First-principles data

Si0.5Ge0.5(100)-(2×1), with one Cl on each dimer atom, etch step (*Ge)(*Si)(*SiCl)GeCl + Cl(g) → (*Si)(*SiCl)GeCl2 + *Ge• (Cl• breaking the Ge-Ge back bond), at a site where one Ge atom starts bonded to Cl at 2.16, Si at 2.41, Si at 2.47, Ge at 2.44 Å, 1.22 nm² cell | r²SCAN+rVV10 (remark: this method missed its lab check on barriers; its electronic state is in doubt; one random arrangement of the alloy; other bonds change too; semilocal DFT tends to lower or remove radicals' barriers; the saddle may be that of another motion; without the halogen atom's spin-orbit coupling) | energy of the transition state relative to the isolated reactants: -0.29 eV
α-cristobalite SiO2(101) with 4.9 single silanols per nm², etch step (*O)3SiBr + HF(g) + H2O(g) → (*O)2SiBrF + *OH + H2O(g) (HF breaking the Si-O back bond, with H2O as the proton's relay), 1.63 nm² cell | rev-vdW-DF2//r²SCAN+rVV10 (remark: r2SCAN+rVV10 missed its lab check on barriers) | E(TS) − E(separated reactants): 0.20 eV
a-SiOCN containing 11 at.% H (Si40O40N18C10H14 cell), reaction Si-C + HBr → Si-Br + H-C of one molecule with one Si-C bond, on average for 3 bonds taken as representative | r²SCAN on r²SCAN+rVV10 geometries (remark: barely checked against measurements; the glass is a bond-switching model; probably about 0.2 eV too low, to judge by coupled cluster on molecules; many such bonds gave no path; at some sites a higher saddle may lie on the way) | ΔE‡ (relative to the separated gas molecule and glass): 2.19 eV | activation energy relative to the molecule's lowest-energy state next to the bond: 2.45 eV
a-GeSe, reaction Ge-Ge + H2O → Ge-OH + H-Ge of one molecule with one Ge-Ge bond, attack on Ge bonded to 1 Se and 2 Ge at one representative 2.56 Å bond, displacing Ge bonded to 1 Se and 3 Ge at 98°, 128° and 132° to the breaking bond | PBE0-D3(BJ) on r²SCAN+rVV10 geometries (remark: barely checked against measurements; a learned potential made the glass; probably about 0.2 eV too low, to judge by coupled cluster on molecules; the attacked bond doesn't fully break; includes a lasting rearrangement of the glass) | ΔE‡ (relative to the separated gas molecule and glass): 1.85 eV
a-Hf2Si2O5N2, reaction Si-O + HCl → Si-Cl + H-O of one molecule with one Si-O bond, lowest value found among bonds of this type | PBE0-D3(BJ) on r²SCAN+rVV10 geometries (remark: barely checked against measurements; a learned potential made the glass; probably about 0.2 eV too low, to judge by coupled cluster on molecules; the search is unsure in glasses with a metal; the molecule may have easier ways to react; the attacked bond doesn't fully break; a higher saddle may lie on the way) | ΔE‡ (relative to the separated gas molecule and glass): 0.52 eV
Si52N56H16 model of Si-rich a-SiN:H with 13% hydrogen content, reaction Si-N + HCl → Si-Cl + H-N of one molecule with one Si-N bond, on average for 3 bonds taken as representative | rev-vdW-DF2 on r²SCAN+rVV10 geometries (remark: barely checked against measurements; the glass is a bond-switching model; probably about 0.2 eV too low, to judge by coupled cluster on molecules; many such bonds gave no path; at some sites the attacked bond doesn't fully break; at some sites a higher saddle may lie on the way) | ΔE‡ (relative to the separated gas molecule and glass): 1.73 eV | activation energy relative to the molecule's lowest-energy state next to the bond: 1.51 eV
a-Ga2O3, reaction Ga-O + NH3 → Ga-NH2 + H-O of one molecule with one Ga-O bond, single typical site: bond length 2.01 Å, Ga under attack with 6 O neighbors, departing O with 3 Ga neighbors and angles to the bond of 112° and 136° | r²SCAN+rVV10 (remark: barely checked against measurements; a learned potential made the glass; other bonds change too; probably about 0.2 eV too low, to judge by coupled cluster on molecules; the search is unsure in glasses with a metal; includes a lasting rearrangement of the glass; a higher saddle may lie on the way) | ΔE‡ (relative to the separated gas molecule and glass): 2.05 eV
amorphous GeS2, reaction S-S + HBr → S-Br + H-S of one molecule with one S-S bond, at one 2.06 Å bond picked as typical, with the attacked S bonded to 1 S and 1 Ge, and the leaving S to 1 S and 1 Ge at an angle of 94° to the bond | r²SCAN on r²SCAN+rVV10 geometries (remark: barely checked against measurements; a learned potential made the glass; probably about 0.2 eV too low, to judge by coupled cluster on molecules) | ΔE‡ (relative to the separated gas molecule and glass): 1.47 eV | activation energy relative to the molecule's lowest-energy state next to the bond: 1.62 eV
a-TiO2, reaction Ti-O + CH3OH → Ti-OCH3 + H-O of one molecule with one Ti-O bond, lowest value found among bonds of this type | rev-vdW-DF2 on r²SCAN+rVV10 geometries (remark: barely checked against measurements; a learned potential made the glass; probably about 0.2 eV too low, to judge by coupled cluster on molecules; the search is unsure in glasses with a metal; the molecule may have easier ways to react; the attacked bond doesn't fully break) | ΔE‡ (relative to the separated gas molecule and glass): 0.31 eV
amorphous Al2SiO5, reaction Al-O + H2 → Al-H + H-O of one molecule with one Al-O bond, at one 1.74 Å bond picked as typical, with the attacked Al bonded to 4 O, and the leaving O to 3 Al at angles of 100° and 129° to the bond | r²SCAN+rVV10 (remark: barely checked against measurements; a learned potential made the glass; other bonds change too; probably about 0.2 eV too low, to judge by coupled cluster on molecules; the search is unsure in glasses with a metal; the attacked bond doesn't fully break; a higher saddle may lie on the way) | ΔE‡ (relative to the separated gas molecule and glass): 2.55 eV | activation energy relative to the molecule's lowest-energy state next to the bond: 1.46 eV